- PtPd<sub>2</sub>Cu (P4/mmm): r2SCAN+rVV10 near-Fermi-level density of states (DOS, window half-width ≈ 0.2 eV) 0.883 states/eV per atom, mean carrier speed at the Fermi energy 4.124 10⁵ m/s